Simulation summary

## Al5W (P6_322, #182)
PBEsol + Boltzmann transport results
remark: the same calculation in r2SCAN missed its lab check
phonon-limited resistivity at 295 K (along a): 9.91 μΩ cm
phonon-limited resistivity at 295 K (along c): 15.0 μΩ cm
phonon-limited resistivity at 295 K (averaged over directions): 11.2 μΩ cm

## LuNi2Ge2 (I4/mmm, #139)
PBEsol + Boltzmann transport results
remark: the same calculation in r2SCAN missed its lab check
phonon-limited resistivity at 295 K (along a): 30.4 μΩ cm
phonon-limited resistivity at 295 K (along c): 15.5 μΩ cm
phonon-limited resistivity at 295 K (averaged over directions): 23.0 μΩ cm

## YAu2 (I4/mmm)
r2SCAN with spin–orbit coupling + Boltzmann transport results
remark: the same calculation in r2SCAN missed its lab check
phonon-limited resistivity at 295 K (along a): 13.6 μΩ cm
phonon-limited resistivity at 295 K (along c): 10.5 μΩ cm
phonon-limited resistivity at 295 K (averaged over directions): 12.4 μΩ cm

## trigonal barium disilicide (P-3m1, #164)
r2SCAN + Boltzmann transport with electron-phonon scattering results
remark: this method missed its lab check
phonon-limited resistivity at 295 K (along a): 27.1 μΩ cm
phonon-limited resistivity at 295 K (along c): 47.3 μΩ cm
phonon-limited resistivity at 295 K (from the conductivity's mean over directions): 31.6 μΩ cm
electron mean free path at 295 K, as ρλ over the phonon-limited resistivity: 8.72 nm